{"compound": "I41/amd TiO2 (anatase) as a freestanding (110) slab 12 cation layers thick", "system": "25 Å² surface cell, 1 HF added to each of the top and bottom faces", "method": "LDA on r2SCAN+rVV10 geometries", "remark": "not checked against measurements; these methods wrongly put other TiO2 phases below rutile", "energy relative to the bulk rutile (P42/mnm) phase and free HF at 0 K [meV per cation]": -33.1, "energy of the crystal that it was cut from relative to the bulk rutile (P42/mnm) phase [meV per cation]": -35.8}